Calculated properties

WC predicts that Ir3CuZn4 in I4/mmm has a density of states within about 0.4 eV of the Fermi level of 0.431 states/eV per atom. r2SCAN+D3(BJ) gives As_Si in Sc₂SiTe in R3̄m (1/7 substitution) a density of states within about 0.4 eV of the Fermi level of 0.197 states/eV per atom. HSE12s gives neutral v_Sn in Pd₉AuSn₂ in P4/mmm (periodic cell with 24 atoms) a density of states within about 0.4 eV of the Fermi level of 0.599 states/eV per atom. DFT-r2SCAN gives TiNb₃Mo₄ in Pmmm a density of states within about 0.4 eV of the Fermi level of 0.936 states/eV per atom. DFT-r2SCAN gives a neutral Sc vacancy (8-fold site) in Sc5Si3 in P63/mcm (32-atom cell) a density of states within about 0.4 eV of the Fermi level of 0.556 states/eV per atom. DFT-PBEsol predicts that neutral In_Mg (site 1 of 4) in Sr₂Mg₅In₃ in P4̄m2 (periodic cell with 30 atoms) has a density of states within about 0.4 eV of the Fermi level of 0.483 states/eV per atom. r2SCAN+SOC predicts that Be_Cu in L10 AuCu (1/16 substitution) has a density of states within about 0.4 eV of the Fermi level of 0.286 states/eV per atom. SCAN+rVV10 gives SrRu₂IrGa₄ in R3̄m a density of states within about 0.4 eV of the Fermi level of 0.492 states/eV per atom. DFT-r2SCAN predicts that Pd₁₈TlIn₂₆ in R3m has a density of states within about 0.4 eV of the Fermi level of 0.257 states/eV per atom. DFT-PBEsol predicts that Pt₅Ni₇ in C2/m has a density of states within about 0.4 eV of the Fermi level of 1.482 states/eV per atom, a spin polarisation near the Fermi level of -46.07 %, a shear modulus (Hill average) of 96.00 GPa, a Young's modulus (Hill average) of 255.0 GPa, a largest spin moment on one atom of 0.791 μB and a Poisson's ratio (Hill average) of 0.328. DFT-PBEsol predicts that the (100) surface of orthorhombic CaVO3 in Pnma (5.3 Å film) has a density of states within about 0.4 eV of the Fermi level of 0.374 states/eV per atom. vdW-DF3-opt1 predicts that neutral v_Se (site 8 of 8) in Pt₅Se₈Te₂ in P3m1 (periodic cell with 45 atoms) has a density of states within about 0.4 eV of the Fermi level of 0.334 states/eV per atom. DFT-r2SCAN predicts that CaMg₈ in I4/mmm has a density of states within about 0.4 eV of the Fermi level of 0.453 states/eV per atom. DFT-PBEsol predicts that Hf_Ba in Ba₂Nb₅O₉ in P4/mmm (1/4 substitution) has a density of states within about 0.4 eV of the Fermi level of 0.291 states/eV per atom. DFT-PBEsol gives Sn substituting for Ge (site 7 of 7) in Ge7Si5C2 in R3m (1 in 21) a density of states within about 0.4 eV of the Fermi level of 0.129 states/eV per atom. DFT-r2SCAN predicts that Sc₅SiTe₅ in P1̄ has a density of states within about 0.4 eV of the Fermi level of 0.305 states/eV per atom. DFT-PBEsol predicts that neutral v_C (next to 6 Hf) in Hf₃ZrC₄ in Pm3̄m (periodic cell with 64 atoms) (remark: doubtful: the k-mesh, or the interpolation on it, may be too coarse) has a density of states within about 0.4 eV of the Fermi level of 0.149 states/eV per atom. SG4 predicts that neutral Bᵢ in La₂RuSi in R3m (periodic cell with 28 atoms) (remark: doubtful: the average over energy may be far from the value at the Fermi level itself, and can even change the other way) has a density of states within about 0.4 eV of the Fermi level of 0.992 states/eV per atom. optPBE-vdW predicts that Ti_Sc in YScCu₂Ga₂ in P3̄m1 (1/6 substitution) has a density of states within about 0.4 eV of the Fermi level of 0.606 states/eV per atom. OFR2 predicts that Sc₂Ru₃Ni in R3̄m has a density of states within about 0.4 eV of the Fermi level of 0.834 states/eV per atom. DFT-r2SCAN gives Ga_Si in HfWSi in Pnma (1/8 substitution) a density of states within about 0.4 eV of the Fermi level of 0.333 states/eV per atom. r2SCAN+SOC predicts that Ti_Hf (4-fold site) in Hf₃NbCN₂ in I4mm (1/15 substitution) has a density of states within about 0.4 eV of the Fermi level of 0.409 states/eV per atom. DFT-HSE06 predicts that Ge substituting for Sb (6-fold site) in InSb-IV in Cmcm (1 in 12) (remark: doubtful) has a density of states within about 0.4 eV of the Fermi level of 0.300 states/eV per atom. r2SCAN+rVV10 gives Mn_Ta (site 2 of 3) in Ta₅Rh in P4/mmm (1/20 substitution) a density of states within about 0.4 eV of the Fermi level of 0.807 states/eV per atom, a spin polarisation near the Fermi level of 6.82 %, a net spin moment of the cell of 3.81 μB and a largest spin moment on one atom of 3.801 μB. DFT-r2SCAN predicts that neutral v_In (site 1 of 3) in Au₄In₅Sn₃ in Fmm2 (periodic cell with 24 atoms) has a density of states within about 0.4 eV of the Fermi level of 0.344 states/eV per atom. DFT-r2SCAN gives ScTiNi₄AlGa in Imm2 a density of states within about 0.4 eV of the Fermi level of 0.668 states/eV per atom and an energy of mixing from ScTiNi4Al2 and ScTiNi4Ga2 in the P-6m2 structure of -0.908 meV/atom. DFT-r2SCAN predicts that FeIr₃ in P4/mmm has a density of states within about 0.4 eV of the Fermi level of 0.913 states/eV per atom and a largest spin moment on one atom of 3.212 μB. HISS gives neutral v_Mg in Mg₂WRh₃ in P4/mmm (periodic cell with 24 atoms) a density of states within about 0.4 eV of the Fermi level of 0.488 states/eV per atom. DFT (LDA) predicts that neutral Y_Sc in YScB₄ in P6/mmm (periodic cell with 24 atoms) has a density of states within about 0.4 eV of the Fermi level of 0.327 states/eV per atom. DFT-HSE06 gives Sc₄Au₃Sn in R3̄m a density of states within about 0.4 eV of the Fermi level of 0.447 states/eV per atom. r2SCAN+SOC gives Pt₉CuSn₂ in P4/mmm a density of states within about 0.4 eV of the Fermi level of 0.699 states/eV per atom. GAM gives S_Te in MgPd₇Te₂ in Fmmm (1/6 substitution) a density of states within about 0.4 eV of the Fermi level of 0.498 states/eV per atom.